DFT results

| Compound | Case | Method | Remark | E_ads before reaction (negative = bound) [eV] |
|---|---|---|---|---|
| α-cristobalite SiO2(101) with 4.9 Q3 silanols (single Si-OH) per nm² | reaction O-Ta(NMe2)4* + OH → O-Ta(NMe2)3(OH)* + NMe2 (ligand's substitution by a radical; following O-H* + Ta(NMe2)5 → O-Ta(NMe2)4* + HNMe2; the grafted Ta is bonded to one O of the surface), 1.63 nm² cell | rev-vdW-DF2//r²SCAN+rVV10 | not checked against measurements; an electron probably moves on adsorption; the surface has already gained unpaired spins | -2.84 |